compound, space group, system, theory, E(ε) − E(0) [meV per atom], average in-plane stress (σxx + σyy)/2 (tensile > 0) [GPa]
zinc-blende SiGe, F-43m, "+1.5% biaxial strain in the (111) plane, other dimensions held", Tersoff (force field), 6.321, 3.072
ordered Na0.5Li0.5TaS2, No. 164, -1% (0001) biaxial strain, DFT-PBEsol, 2.552, -2.331